Calculated properties

crystal	functional	remark	reaction energy (each species adsorbed separately) [eV]
the reaction H2* + O* → OH* + H* on Si-terminated tetragonal WSi2(112)	RPBE//rev-vdW-DF2	not checked against measurements; the surface itself rearranges	-1.13